DFT results

Within HSE06, CaMg14CoO16 [P4/mmm] is found to have a calculated bandgap energy of 4.53 eV.

Within HSE06, Ba2CaSb2 [Ibam] is found to have a calculated bandgap energy of 1.16 eV.

Within HSE06, Fe3P6O20 [C222_1] is found to have a calculated bandgap energy of 1.05 eV.

Within HSE06, AgCo(SeO4)2 [C2/m] is found to have a calculated bandgap energy of 1.01 eV.

Sr4MnFe3O12 [Im-3m] was studied in HSE06, where its calculated bandgap energy equals 0.00 eV.

Within r2SCAN+U, Mn6O5F7 [P1] is found to have a calculated bandgap energy of 0.84 eV.

Within HSE06, Na3Sc3TiS8 [R-3m] is found to have a calculated bandgap energy of 1.99 eV.

Li3B7O12 [P-1] was studied in HSE06, where its calculated bandgap energy equals 7.46 eV.